Calculations on Ti2ZnLa2CaO9 (No. 14) with DFT-HSE06 yield a magnetic moment per atom of 0.00 Bohr magnetons per atom.

With r²SCAN+rVV10, we obtain for Tc4K3O12 (No. 123) a magnetic moment per atom of 0.01 Bohr magnetons per atom.

With DFT-r2SCAN, we obtain for PbIn (No. 109) a magnetic moment per atom of 0.00 Bohr magnetons per atom.

Calculations on Mn3Ba4O10 (No. 64) with r²SCAN+U yield a magnetic moment per atom of 0.00 Bohr magnetons per atom.

With DFT-r2SCAN, we obtain for SnCo2Hf2Sb (No. 115) (remark: the magnetic order is undecided) a magnetic moment per atom of 0.00 Bohr magnetons per atom.

Calculations on BiLiKCsO3 (No. 11) with DFT-r2SCAN yield a magnetic moment per atom of 0.00 Bohr magnetons per atom.

Calculations on FeCoB (P4/mbm) with DFT-r2SCAN yield a magnetic moment per atom of 1.24 Bohr magnetons per atom.

With DFT-r2SCAN, we obtain for Nb2BN (No. 63) a magnetic moment per atom of 0.00 Bohr magnetons per atom.

With DFT-r2SCAN, we obtain for Hf3SiO8 (No. 215) a magnetic moment per atom of 0.00 Bohr magnetons per atom.

Calculations on BeScCF (No. 166) with rev-vdW-DF2 yield a magnetic moment per atom of 0.00 Bohr magnetons per atom.

With DFT-r2SCAN, we obtain for Tl2GeTe3 (No. 62) a magnetic moment per atom of 0.00 Bohr magnetons per atom.

Calculations on La4GeI5 (No. 12) with r²SCAN+rVV10 yield a magnetic moment per atom of 0.00 Bohr magnetons per atom.